Compound; Space group; Functional; Remark; Average volume per atom [Å^3/atom]
Ag2SeSiTe2; Cmc21; HSE; -; 28.6
FePt2Ti; I4/mmm; PET-OMat-S (machine-learned potential); -; 14.5
RhSb3S8; R-3m; r2SCAN+D3(BJ); -; 21.7
CaInNSr; Cmcm; GGA-PBEsol; -; 23.6
AlCoCu2; R3m; EAM (force field); -; 12.8
PdTa2; P4/nmm; rVV10; -; 17.5
CdO2Zn; Pna21; r²SCAN; -; 13.8
Co6NiTi; Fm-3m; GGA-PBEsol; -; 10.8
PdTi4Zn; P4/mmm; r2SCAN+D3(BJ); -; 15.6
BiCa2Pb2SSb; I4mm; MACE-MPA-0 (machine-learned potential); -; 33.1
NbPRh; Pnma; GGA-PBEsol; -; 13.9
CrIr5Ti6; Cmmm; PET-OMat-S (machine-learned potential); -; 14.8
S8TaV4; C2/m; GGA-PBEsol; doubtful: it relaxed to a cell whose proportions differ from the given one's by over 8%; 16.1
In2AlGaS4; C2; AM05; -; 24.5
Mn3Ni; I4/mmm; MEAM (force field); -; 12.1
FrPbSb; C2/m; r²SCAN; -; 44.9
In2LuNi; Cmcm; GGA-PBEsol; -; 19.4
Ag3Au3Hf4Pd2; I4mm; MACE-MPA-0 (machine-learned potential); -; 18.3
AuClF; C2/c; r2SCAN+D3(BJ); -; 19.6
AlGa2InS6; C2/c; SevenNet-l3i5+D3(BJ) (machine-learned potential); -; 20.2
NaLi3NpO5; Cm; GGA-PBEsol; -; 10.6
NiSi2YZn; I-4m2; r²SCAN; -; 15.7
Al3InPSb3; Pm; PET-OMat-S (machine-learned potential); -; 29.1
Ge4Ni4TiZr2; Immm; r²SCAN; -; 14.6